| Crystal | Space group | Theory | Shear modulus [GPa] | Young's modulus [GPa] |
|---|---|---|---|---|
| Y7AlCr8Te8O48 | #2 | r2SCAN+U | 79 | 205 |